Computed values

| Crystal | System | Method | Remark | Result |
|---|---|---|---|---|
| InGaZnO4 in the amorphous phase | In atom (neighbours O at 2.12, 2.13, 2.13, 2.16, 2.28 and 2.35 Å; nearest metal Zn at 2.95 Å; 5.66 Å from the defect) at an O vacancy holding one H (charge 0; as H on metal; the missing O was bonded to 1 Ga and 2 Zn; nearest metals Ga at 1.7 Å, Zn at 2.1 Å, In at 2.6 Å, Zn at 3.0 Å and Zn at 3.4 Å) | r2SCAN | not checked against measurements; a learned potential made the glass; this method's Ga and In couplings were 30 to 70% too small in two measured radicals; the isotropic part lacks core polarization; this form is never the stable one in HSE06 | ¹¹⁵In Fermi contact hyperfine coupling 60.8 MHz; weakest principal hyperfine coupling to the indium-115 nucleus 59.8 MHz; principal value of A(¹¹⁵In) with the second-largest magnitude 60.5 MHz; ¹¹⁵In hyperfine interaction along the principal axis of strongest coupling 62.1 MHz |
| polar dissociation of an isolated Si2H3 molecule to SiH2Si⁺ and H⁻ by electron impact | parent molecule: disilenyl radical | ωB97M-V//ωB97X-D3(BJ) | not checked against measurements | thermochemical threshold E_th(0 K) 9.70 eV |
| zincblende SiC | Zn-for-C substitution, charge state +1, 3 unpaired electrons, free-carrier scattering neglected, defect concentration 1 × 10²⁰ cm⁻³ | r2SCAN + T-matrix and Boltzmann transport | this method missed its lab check on dopants that give free carriers; the defect's scattering is probably a little low; leaves out scattering by the defect's spin or reorientation; may not be converged in the phonon mesh | lattice thermal conductivity reduction at room temperature 58 %; defect contribution to the thermal resistivity at room temperature 2.7 m K/kW |
| beryllium-doped cubic rocksalt Al0.75Sc0.25N (12.5% of cation sites) with a compensating nitrogen deficiency of 4.17% of the N sites | zero pressure, one Al30Sc12Be6N46 SQS | r2SCAN+rVV10 | - | average Bader charge per Al atom 2.52 e; average Bader charge per Sc atom 1.89 e; average Bader charge per Be atom 1.72 e; average Bader charge per N atom -2.36 e |